| compound | symmetry | method | remark | energy of mixing from AuIn2 and AuPd2 in the Fm-3m structure [meV/atom] |
|---|---|---|---|---|
| AuInPd | F-43m, #216 | RPA@r²SCAN | doubtful: the cell and its end members may not have kept one structure | -242.7 |